{"compound": "K2Nd2US6", "space_group": "C2/m, no. 12", "method": "r2SCAN+rVV10", "electron band mass [m0]": 3.50}
{"compound": "RbLiGeBr4", "space_group": "P21/m", "method": "r2SCAN+rVV10", "electron band mass [m0]": 0.57}
{"compound": "ZnNiF4", "space_group": "Cmmm, no. 65", "method": "r2SCAN+U", "electron band mass [m0]": 0.48}
{"compound": "CsRbAgBi", "space_group": "Ama2, no. 40", "method": "r2SCAN+rVV10", "electron band mass [m0]": 0.22}
{"compound": "PaHfMoO6", "space_group": "P-31c", "method": "r2SCAN+U", "electron band mass [m0]": 24.00}
{"compound": "Rb2KScF6", "space_group": "P2_1/c, no. 14", "method": "r2SCAN meta-GGA", "electron band mass [m0]": 0.55}
{"compound": "AgCdRhF6", "space_group": "P4_2nm, no. 102", "method": "r2SCAN meta-GGA", "electron band mass [m0]": 1.60}
{"compound": "Rb3TiBr7", "space_group": "Cm", "method": "r2SCAN+rVV10", "electron band mass [m0]": 7.60}